Calculated properties

Y₃Sc₃C₂ (C2/m, no. 12), C2/m ordering, 61% unlike pairs
functional: SevenNet-l3i5 (machine-learned potential)
shear modulus (Hill average): 34.99 GPa
Young's modulus (Hill average): 89.44 GPa
energy relative to the C2 order: -4.487 meV/atom
Poisson's ratio (Hill average): 0.278
longitudinal speed of sound in a polycrystal: 5.350 km/s
transverse speed of sound in a polycrystal: 2.967 km/s

Zr₂AuAl (I4/mmm, no. 139)
functional: PBEsol
calculated band gap: 0.0 eV